{"formula": "Sr3CaTe4", "sg": "Cmmm", "xc": "r2SCAN and r2SCAN+rVV10", "ε_s": 10.6}
{"formula": "ordered InAs₀.₂₅P₀.₇₅", "sg": "Amm2, No. 38", "case": "at a temperature of 600 K", "xc": "r2SCAN+rVV10", "lattice thermal conductivity along the a axis [W/m-K]": 14, "LTC along the b-axis [W/m-K]": 13, "κ_L,c [W/m-K]": 13}